Simulation summary

Crystal & Space group & Theory & K$_0$ [GPa] \\
\hline
orthorhombic AlIn$_2$Ca$_3$ & No. 65 & PET-MAD-S 1.6 (machine-learned potential) & 36 \\